First-principles data

formula; functional; b-axis refractive index at 589 nm; real part of the refractive index at 589 nm with the electric field 54° off the a axis; n (λ = 589 nm, E at 12° to c)
monoclinic NbYbO4; r2SCAN shifted to the HSE06 gap; 1.99; 2.01; 2.07